LiAg2H3S3 in Cm was studied in DFT-HSE06, where its theoretical VBM–CBM gap equals 2.7 eV.

BeSn2OF4 in P-1 was studied in r2SCAN+rVV10 with independent particles and HSE06's gap, where absorption reaches 1 per μm (remark: by direct transitions alone, 0.20 eV above the indirect gap), where its photon energy at α = 1 × 10⁴ cm⁻¹ equals 4.16 eV.

LiPtBi in F-43m was studied in DFT-PBEsol, where its V/N equals 21 Å³/atom.

Within DFT-r2SCAN, NaMo2SbO8 in C2 is found to have an enthalpy of formation of -2.0 eV atom⁻¹.